First-principles data

Q: What does DFT (r2SCAN) give for SrLa4ON4 (space group I4/m)?
A: The volume is 18.5 Å^3/atom.

Task: estimate the r²SCAN+U result for CaMg6NiO8 (calcium magnesium nickel oxide) (space group P4/mmm).
Answer: centroid of the Ca-projected phonon DOS 329 cm-1, centroid of the Mg-projected phonon DOS 322 cm-1, centroid of the Ni-projected phonon DOS 206 cm-1 and centroid of the O-projected phonon DOS 419 cm-1